| Formula | System | Method | Remark | Result |
|---|---|---|---|---|
| silicon | C interstitial defect adjacent to a substitutional As atom, charge +1, C1 symmetry, local vibrational mode: the 2nd highest of 2, mainly a stretch of Si-C | HSE06 at r²SCAN's lattice | - | harmonic mode frequency ω (64-site supercell, Brillouin zone sampled at one point) 935 cm^-1 |
| β-Si3N4(0001) with NH2 and NH coverages of 6.0 and 6.0 nm⁻² | band of the symmetric N-H stretch of weakly hydrogen-bonded NH2 bonded to Si (2 modes per cell) at the reacting site before the step N-H* + SiMe3Cl → N-SiMe3* + HCl, 1.5 nm² per periodic cell | r²SCAN+rVV10 | such values missed their lab check in r2SCAN+rVV10 | intensity-weighted harmonic frequency ΣI_iω_i/ΣI_i 3498 cm^-1; harmonic frequency ω of the deuterated analog (D for H) 2529 cm^-1 |
| amorphous SiO2 with 4.1 OH per nm² | band of the antisymmetric deformation of SiH3 bonded to O (2 modes per cell) at the reacting site before the step O-H* + O-SiH3* → (O)2SiH2* + H2 (earlier: SiH3(NiPr2) binds at O-H and loses NiPr2 as HNiPr2), 1.5 nm² cell | rev-vdW-DF2 | such values missed their lab check in r2SCAN+rVV10; one small patch, and a learned potential made the glass | intensity-weighted harmonic frequency ΣI_iω_i/ΣI_i 928 cm^-1 |
| cubic indium oxide | H interstitial defect adjacent to a vacant O site, charge +1, C1 symmetry, local vibrational mode: the 3rd highest of 3 | r2SCAN | the H fills the vacancy; may lie within the host's longitudinal optical band | wave number within the harmonic approximation 663 cm^-1 |